compound & space group & system & method & remark & result \\
\hline
NASICON-type magnesium titanium phosphate & - & holes in the valence band & HSE06 + SOC & - & Seebeck coefficient at 300 K (doping 1e+18 per cm³) 617 μV/K; Seebeck coefficient at 300 K (doping 1e+19 per cm³) 419 μV/K; Seebeck coefficient at 300 K (doping 1e+20 per cm³) 225 μV/K; Seebeck coefficient at 300 K (doping 1e+21 per cm³) 48 μV/K \\
sodium octafluoroprotactinate(V) & I4/mmm & holes in the valence band & HSE06 + SOC & - & Seebeck coefficient at 300 K (doping 1e+18 per cm³) 732 μV/K; Seebeck coefficient at 300 K (doping 1e+19 per cm³) 534 μV/K; Seebeck coefficient at 300 K (doping 1e+20 per cm³) 340 μV/K; Seebeck coefficient at 300 K (doping 1e+21 per cm³) 170 μV/K \\
rubidium hexachlorostannate & Fm-3m & electron transport & r²SCAN + SOC & - & Seebeck coefficient at 300 K (doping 1e+18 per cm³) -402 μV/K; Seebeck coefficient at 300 K (doping 1e+19 per cm³) -212 μV/K; Seebeck coefficient at 300 K (doping 1e+20 per cm³) -69 μV/K \\
LaY7O12 & I2_12_12_1 & holes in the valence band & r²SCAN + SOC & - & Seebeck coefficient at 300 K (doping 1e+18 per cm³) 674 μV/K; Seebeck coefficient at 300 K (doping 1e+19 per cm³) 476 μV/K; Seebeck coefficient at 300 K (doping 1e+20 per cm³) 278 μV/K; Seebeck coefficient at 300 K (doping 1e+21 per cm³) 82 μV/K \\
BOYS & R-3 & holes in the valence band & HSE06 + SOC & The holes are so heavy that they may hop rather than move in bands, which the calculation assumes & Seebeck coefficient at 300 K (doping 1e+18 per cm³) 780 μV/K; Seebeck coefficient at 300 K (doping 1e+19 per cm³) 582 μV/K; Seebeck coefficient at 300 K (doping 1e+20 per cm³) 383 μV/K; Seebeck coefficient at 300 K (doping 1e+21 per cm³) 181 μV/K \\
Ag2ZnO4 & I4_1/a & holes in the valence band & r²SCAN + SOC & The undoped crystal's own electrons and holes change the coefficient by 10 μV/K or more up to 10¹⁹ per cm³ at 900 K, and the second set's often at heavier doping and lower temperature too. Those values, of which some even have their sign reversed, hang on the gap, and on giving electrons and holes the same relaxation time. r2SCAN usually makes a gap too narrow. HSE06 gives these bands a gap of 2.18 eV & Seebeck coefficient at 300 K (doping 1e+18 per cm³) 739 μV/K; Seebeck coefficient at 300 K (doping 1e+19 per cm³) 541 μV/K; Seebeck coefficient at 300 K (doping 1e+20 per cm³) 343 μV/K; Seebeck coefficient at 300 K (doping 1e+21 per cm³) 152 μV/K \\
Sr4BiSbO & I4mm & electron transport & r²SCAN + SOC & - & Seebeck coefficient at 300 K (doping 1e+18 per cm³) -339 μV/K; Seebeck coefficient at 300 K (doping 1e+19 per cm³) -158 μV/K; Seebeck coefficient at 300 K (doping 1e+20 per cm³) -52 μV/K \\
MgZnSe2 & Pmn2_1 & electron transport & HSE06 + SOC & - & Seebeck coefficient at 300 K (doping 1e+18 per cm³) -270 μV/K; Seebeck coefficient at 300 K (doping 1e+19 per cm³) -104 μV/K; Seebeck coefficient at 300 K (doping 1e+20 per cm³) -27 μV/K \\
Hg3BeSe4 & I-42m & electron transport & r²SCAN + SOC & The undoped crystal's own electrons and holes change the coefficient by 10 μV/K or more up to 10¹⁸ per cm³ at 600 K and up to 10¹⁸ at 900 K, and the second set's often at heavier doping and lower temperature too. Those values hang on the gap, and on giving electrons and holes the same relaxation time. r2SCAN usually makes a gap too narrow. HSE06 gives these bands a gap of 0.71 eV & Seebeck coefficient at 300 K (doping 1e+18 per cm³) -125 μV/K; Seebeck coefficient at 300 K (doping 1e+19 per cm³) -44 μV/K \\
bismuth metaphosphate & C222_1 & electron transport & r²SCAN + SOC & - & Seebeck coefficient at 300 K (doping 1e+18 per cm³) -673 μV/K; Seebeck coefficient at 300 K (doping 1e+19 per cm³) -475 μV/K; Seebeck coefficient at 300 K (doping 1e+20 per cm³) -279 μV/K; Seebeck coefficient at 300 K (doping 1e+21 per cm³) -105 μV/K \\
BiWSbO6 & C2 & electron transport & HSE06 + SOC & - & Seebeck coefficient at 300 K (doping 1e+18 per cm³) -534 μV/K; Seebeck coefficient at 300 K (doping 1e+19 per cm³) -336 μV/K; Seebeck coefficient at 300 K (doping 1e+20 per cm³) -142 μV/K; Seebeck coefficient at 300 K (doping 1e+21 per cm³) -34 μV/K \\
AgCoS2 & R-3m & electron transport & HSE06 + SOC & - & Seebeck coefficient at 300 K (doping 1e+18 per cm³) -558 μV/K; Seebeck coefficient at 300 K (doping 1e+19 per cm³) -361 μV/K; Seebeck coefficient at 300 K (doping 1e+20 per cm³) -176 μV/K; Seebeck coefficient at 300 K (doping 1e+21 per cm³) -60 μV/K \\
Cd2ZnS3 & Imm2 & electron transport & r²SCAN + SOC & - & Seebeck coefficient at 300 K (doping 1e+18 per cm³) -268 μV/K; Seebeck coefficient at 300 K (doping 1e+19 per cm³) -103 μV/K; Seebeck coefficient at 300 K (doping 1e+20 per cm³) -28 μV/K \\
strontium metavanadate & C2/c & electron transport & r²SCAN + SOC & - & Seebeck coefficient at 300 K (doping 1e+18 per cm³) -713 μV/K; Seebeck coefficient at 300 K (doping 1e+19 per cm³) -515 μV/K; Seebeck coefficient at 300 K (doping 1e+20 per cm³) -320 μV/K; Seebeck coefficient at 300 K (doping 1e+21 per cm³) -147 μV/K \\
K4BeAs2 & R-3m & electron transport & r²SCAN + SOC & - & Seebeck coefficient at 300 K (doping 1e+18 per cm³) -336 μV/K; Seebeck coefficient at 300 K (doping 1e+19 per cm³) -154 μV/K; Seebeck coefficient at 300 K (doping 1e+20 per cm³) -43 μV/K \\
novgorodovaite (Ca2(C2O4)Cl2·2H2O) & - & electron transport & r²SCAN + SOC & - & Seebeck coefficient at 300 K (doping 1e+18 per cm³) -695 μV/K; Seebeck coefficient at 300 K (doping 1e+19 per cm³) -497 μV/K; Seebeck coefficient at 300 K (doping 1e+20 per cm³) -299 μV/K; Seebeck coefficient at 300 K (doping 1e+21 per cm³) -110 μV/K \\